First-principles data

crystal  case  method  remark  result
anatase TiO2 (I41/amd) with H on 3.12% of the O sites (1.8×10²¹ cm⁻³)  periodic array of neutral dopants, at the undoped r2SCAN lattice, no spin-orbit coupling  LAK on r2SCAN geometries  not checked against measurements  shift on doping of the lowest level into which the valence band edge splits -0.138 eV; spectral weight of the lowest level into which the valence band edge splits 8 %; shift on doping of the second-lowest level into which the valence band edge splits -0.081 eV; spectral weight of the second-lowest level into which the valence band edge splits 76 %
3.0×10²¹ cm⁻³ Se-doped SiC (polytype 4H, P63mc, C-site dopant fraction 6.25%)  ordered array of neutral impurities on hexagonal (h) sites, 4 nearest-neighbor Si, pure host's r2SCAN lattice, local symmetry 3m, spin-orbit coupling neglected  HSE06 on r2SCAN geometries  not checked against measurements; the structure may be peculiar to so small a cell; another form is close in energy, and other methods may prefer it  shift on doping of the lowest level into which the valence band edge splits -0.492 eV; spectral weight of the lowest level into which the valence band edge splits 30 %; shift on doping of the second-lowest level into which the valence band edge splits 0.228 eV; spectral weight of the second-lowest level into which the valence band edge splits 66 %
2H-WSe₂ (space group P63/mmc) with Ti replacing 4.17% of the W atoms (6.7×10²⁰ cm⁻³)  bulk layered material, ordered neutral dopants, lattice constants fixed at pristine r2SCAN+rVV10 values, SOC neglected  LAK on r2SCAN+rVV10 geometries  not checked against measurements; its carriers are neither clearly free nor bound; the valence band edge is ill-defined  shift on doping of the lowest level into which the valence band edge splits (minority spin) -0.439 eV; spectral weight of the lowest level into which the valence band edge splits (minority spin) 23 %; shift on doping of the second-lowest level into which the valence band edge splits (minority spin) 0.269 eV; spectral weight of the second-lowest level into which the valence band edge splits (minority spin) 75 %
substitutionally Ta-doped Zn₂SnO₄ (P₄₁₂₂) (25% of Sn sites, 3.1×10²¹ cm⁻³)  without spin-orbit coupling, periodic arrangement of neutral dopant atoms, undoped bulk r2SCAN cell dimensions  HSE06 on r2SCAN geometries  not checked against measurements  shift on doping of the lowest level into which the valence band edge splits -0.335 eV; spectral weight of the lowest level into which the valence band edge splits 21 %; shift on doping of the second-lowest level into which the valence band edge splits -0.118 eV; spectral weight of the second-lowest level into which the valence band edge splits 53 %; shift on doping of the third-lowest level into which the valence band edge splits 0.090 eV; spectral weight of the third-lowest level into which the valence band edge splits 20 %
diamond (Fd-3m) with 0.781% of the C atoms replaced by Sn (1.4×10²¹ cm⁻³)  without spin-orbit coupling, periodic arrangement of neutral dopant atoms, undoped bulk r2SCAN cell dimensions  TASK on r2SCAN geometries  not checked against measurements  shift on doping of the lowest level into which the valence band edge splits -0.682 eV; spectral weight of the lowest level into which the valence band edge splits 32 %; shift on doping of the second-lowest level into which the valence band edge splits 0.387 eV; spectral weight of the second-lowest level into which the valence band edge splits 65 %
O-doped 3C-SiC (F-43m) with 3.12% of the Si sites substituted (1.5×10²¹ cm⁻³)  neutral dopants in a periodic supercell, undoped r2SCAN lattice parameters, C2v site symmetry, without SOC  LAK on r2SCAN geometries  not checked against measurements  shift on doping of the lowest level into which the valence band edge splits (minority spin) -0.082 eV; spectral weight of the lowest level into which the valence band edge splits (minority spin) 31 %; shift on doping of the second-lowest level into which the valence band edge splits (minority spin) 0.036 eV; spectral weight of the second-lowest level into which the valence band edge splits (minority spin) 30 %; shift on doping of the third-lowest level into which the valence band edge splits (minority spin) 0.167 eV; spectral weight of the third-lowest level into which the valence band edge splits (minority spin) 26 %
GaN (P63mc) with As on 1.39% of the N sites (6.1×10²⁰ cm⁻³)  periodic array of neutral dopants, at the undoped r2SCAN lattice, no spin-orbit coupling  r2SCAN meta-GGA  not checked against measurements  shift on doping of the lowest level into which the valence band edge splits -0.117 eV; spectral weight of the lowest level into which the valence band edge splits 53 %; shift on doping of the second-lowest level into which the valence band edge splits 0.277 eV; spectral weight of the second-lowest level into which the valence band edge splits 41 %